Calculated properties

When the (1 0 0) surface plane of orthorhombic ordered Mg0.5Zn0.5O in Pmma, no. 51 (14.8 Å thick film) is calculated with DFT (LDA) (remark: doubtful: it includes the strain energy of another functional's geometry), the surface energy σ is 1.08 J/m2.